rhombohedral TaNb$_{3}$Co$_{8}$ (#160) by PET-OMat-S (machine-learned potential) -> cell volume per atom 13 A^3/atom
LiGaSSe (P3m1) by r²SCAN+rVV10 -> N(E) within ~0.2 eV of E$_{F}$ 0.172 states/eV per atom
monoclinic Sb$_{8}$Te$_{3}$Se$_{9}$ (#6) by PET-OMat-S+D3(BJ) (machine-learned potential) -> cell volume per atom 28 A^3/atom
trigonal lithium gallium disulfide (#156) by PET-MAD-S 1.6 (machine-learned potential) (remark: without LO-TO splitting) -> maximum zone-center phonon frequency (no LO-TO splitting) 458 1/cm
monoclinic Hg$_{2}$ZnTe$_{3}$ (#5), +2% biaxial strain parallel to (001) by GLLB-SC -> electron band mass 0.31 m_0
monoclinic Na$_{3}$Cu$_{5}$O$_{4}$ (#8), -2.4% biaxial strain parallel to (001) by DFT (PBEsol) -> cell volume per atom 13 A^3/atom
Ga2BAl3N6 (P31m), +1% biaxial strain in the (0001) plane by HSE06@PBE -> computed smallest direct gap 4.580 eV
CLYC (caesium lithium yttrium chloride), +1% [110] uniaxial strain by DFT (r2SCAN) -> ΔE vs. the undeformed cell 0.285 meV per atom, axial stress under uniaxial loading (tensile positive) 0.311 GPa
rhombohedral magnesium gallium oxide (#160) by DFT (PBE) -> cell volume per atom 11 A^3/atom
orthorhombic InGa$_{3}$N$_{3}$Sb (#25), +0.8% [100] uniaxial strain by DFT (PBE) -> a-axis lattice constant 3.289 angstrom, cell parameter along the b axis 7.878 angstrom, cell length c 4.976 angstrom, density ρ 6.283 g cm⁻³, nearest-neighbor distance averaged over all atoms 2.136 angstrom, minimum distance from Sb to its nearest neighbors 2.737 angstrom
monoclinic Nb$_{7}$V (#10), +2.4% [010] uniaxial strain, lateral dimensions fixed by GFN1-xTB (tight binding) -> ΔE vs. the undeformed cell 6.258 meV per atom, axial stress under uniaxial loading (tensile positive) 3.563 GPa
hexagonal TaNbN$_{2}$ (#187), in the TaNbC$_{2}$ lattice by DFT (PBE) -> computed E$_{gap}$ 0.0 eV
LaTaO4 (P2/c), +0.5% uniaxial strain along [001] by PBE0 -> computed E$_{gap}$ 6.3 eV
rhombohedral TaNb$_{3}$C$_{2}$N$_{2}$ (#166), +1.6% biaxial strain parallel to (0001) by DFT (PBE) -> N(E) within ~0.2 eV of E$_{F}$ 0.416 states/eV per atom, ΔE vs. the undeformed cell 8.659 meV per atom, average in-plane stress (tensile positive) 7.977 GPa
TiO2 (P3221), +0.8% uniaxial strain along [1-100] by GLLB-SC -> electron band mass 1.42 m_0 [expt.: unstrained TiO2 (anatase, I41/amd): electron mass 1 m_e (single crystal)]
cubic GeSn$_{7}$ (#215), +1.6% [110] uniaxial strain, lateral dimensions fixed by PBEsol+D3(BJ) -> N(E) within ~0.2 eV of E$_{F}$ 0.084 states/eV per atom